Task: estimate the DFT-r2SCAN result for the point defect Zr_Hf (14-fold site) in Al2 Cu3 Hf2 Ni1 (space group P3m1) (1 in 8).
Answer: ΔE_sub -0.08 eV

Task: estimate the DFT-PBEsol result for the point defect Ta_Mo (site 1 of 2) in Mo1 N3 Sr1 (space group P1) (1 in 6).
Answer: total spin magnetic moment of the cell 1 μB and max. atomic spin moment ms 0.180 μB

Task: estimate the SOGGA result for YCo2Zn10 (space group C2/m).
Answer: D(E) averaged from about 0.4 eV below to about 0.4 eV above EF 0.511 states/eV per atom, spin polarization around the Fermi energy -20.96 % and max. atomic spin moment ms 1.174 μB

Q: What does GW (G0W0@r2SCAN) give for the point defect V_O[0] (5-fold site) in Bi1 C2 O3 (space group C2/m) (36-atom cell)?
A: The calculated largest spacing between adjacent energy levels near the Fermi level is 2.864 eV and the calculated energy separation between the highest filled and lowest empty states is 2.864 eV.